Formula & Space group & Case & Method & Energy measured from that of the C2/m ordering with an unlike-pair fraction of 50% [meV per atom] \\
\hline
MgZn$_{2}$O$_{3}$ & C2/m, #12 & C2/m order with 44% unlike pairs & MACE-MPA-0 (machine-learned potential) & 3.229 \\
AlSc$_{2}$N$_{3}$ & C2/m, #12 & - & DFT-r2SCAN & -49.83 \\
Pt$_{3}$S$_{2}$Se$_{4}$ & C2/m, #12 & C2/m order with 39% unlike pairs & PBE+D3(BJ) & -3.139 \\